cubic Cr4AlS8 (F-43m) by DFT (PBEsol) -> average DOS within approximately ±0.4 eV of the Fermi level 0.485 states/eV per atom, spin polarisation of the electronic states near the Fermi level -24.90 %, largest atomic spin magnetic moment 0.262 Bohr magnetons